| formula | symmetry | case | theory | remark | result | experiment |
|---|---|---|---|---|---|---|
| SnCd2SSe2 | P3m1, #156 | - | r2SCAN | - | lowest optical phonon at the zone centre (negative if imaginary) 45.90 cm⁻¹ | - |
| Sc2GeSe | P63/mmc | on the lattice of Sc2GeTe | r2SCAN | without LO-TO splitting | highest zone-center phonon frequency 268 cm-1 | - |
| Hg4Se3S | Amm2 | -3% uniaxial strain along [010] | r2SCAN | - | energy relative to the unstrained cell 2.933 meV/atom; uniaxial stress, positive in tension -0.992 GPa | - |
| KLa2FeO6 | R-3, #148 | - | r²SCANh | - | volume 14.0 Å³/atom | - |
| ordered SnTe0.5S0.75Se0.75 | P3m1, #156 | - | BEEF-vdW | doubtful: it relaxed to a cell whose proportions differ from the given one's by over 8% | formation energy -0.28 eV/atom | - |
| Ti2MoC2Si | P-6m2, #187 | - | PBEsol | - | phonon-limited resistivity at 300 K 49.4 μΩ cm | - |
| Pb2ZrTiO6 | Cm | - | MACE-MPA-0 (machine-learned potential) | - | lowest optical phonon at the zone centre (negative if imaginary) 24.44 cm⁻¹ | - |
| BeO | P42/mnm, #136 | - | G0W0+BSE | - | binding energy of the lowest direct exciton 0.743 eV; refractive index at 589 nm with excitons 1.704 | BeO (P63mc): refractive index = 1.73; BeO (wurtzite, P63mc): exciton binding energy = 175 meV |
| Re2S2TeSe | Imm2 | - | MACE-MPA-0 (machine-learned potential) | - | formation energy -0.45 eV/atom | - |
| CdBeSSe | Pmn21, #31 | biaxially strained by +2.4% in the (001) plane | HSE06 | - | calculated smallest direct gap 2.913 eV | - |
| Pb5Se4Te | C2/m | - | BLYP | doubtful | mean electron effective mass 0.15 m_e | - |
| CuAu-ordered Ga0.5Al0.5N | P-4m2, #115 | - | PBEsol | - | volume 10.9 Å³/atom | - |
| Rb2ThAu2Te4 | C2/m | - | r²SCAN+SOC | - | volume 36.5 Å³/atom | - |
| KSnH | P21/m | - | PBEsol | - | calculated band gap 0.43 eV | - |
| CaPbSSe | R3m, #160 | - | WC | - | mean electron effective mass 0.22 m_e | - |
| RuIn3 | P42/mnm, #136 | - | r2SCAN | - | volume 22.5 Å³/atom | - |
| Hg7S2Se3Te2 | R3m, #160 | - | PET-MAD-S 1.6+D3(BJ) (machine-learned potential) | - | lowest optical phonon at the zone centre (negative if imaginary) 12.60 cm⁻¹ | - |
| Au2InPd2Sb | P-4m2 | - | HISS | - | density of states within about 0.2 eV of the Fermi level 0.375 states/eV per atom | - |
| Pt8NiPd | P4/m | +0.8% biaxial strain in the (001) plane | r2SCAN | - | lattice constant a 6.221 Å; lattice constant c 3.861 Å; density 19.18 g/cm³; mean distance to the nearest neighbour 2.721 Å; shortest distance from Pt to its first shell of neighbours 2.709 Å; longest distance from Pt to its first shell of neighbours 2.842 Å | - |
| MoNi5 | Cmmm, #65 | - | r2SCAN | - | lattice constant a 3.566 Å; lattice constant b 10.54 Å; lattice constant c 3.577 Å; density 9.621 g/cm³; mean distance to the nearest neighbour 2.483 Å | - |
| NaBC | P63/mmc, #194 | - | LAK | - | volume 9.4 Å³/atom | - |
| BiSbO4 | P1, #1 | - | r²SCAN+D3(BJ)-ATM | - | mean electron effective mass 0.99 m_e | - |
| HgGaAlTeSe3 | P1, #1 | - | PET-OMAD-S+D3(BJ) (machine-learned potential) | - | shear modulus (Hill average) 20.56 GPa; Young's modulus (Hill average) 52.55 GPa; highest zone-centre vibration of the computed cell 377.0 cm⁻¹; energy of mixing from HgGaAlTe4 and HgGaAlSe4 in the I-4 structure 6.430 meV/atom; Poisson's ratio (Hill average) 0.278; longitudinal speed of sound in a polycrystal 3.300 km/s | - |
| YPd2As2 | P-3m1, #164 | lattice fixed to that of YCu2As2 | r2SCAN | - | resistivity from phonons at 300 K (in the basal plane) 24.23 μΩ cm; resistivity from phonons at 300 K (along c) 24.43 μΩ cm; electron-phonon coupling constant λ 0.455; electrons' mean free path at 300 K 6.346 nm | - |